According to HSE06 + transition-state theory with r2SCAN prefactors, interstitial H in amorphous InGaZnO4 (168-atom sample no. 2) (remark: a learned potential made the glass; the activation energy is too high, to judge by measurements) has a log10 of the defect diffusivity in cm²/s, charge +1, 100 °C of -16.4, a log10 of the defect diffusivity in cm²/s, charge +1, 200 °C of -13.3, a log10 of the defect diffusivity in cm²/s, charge +1, 300 °C of -11.3 and a log10 of the defect diffusivity in cm²/s, charge +1, 400 °C of -9.9.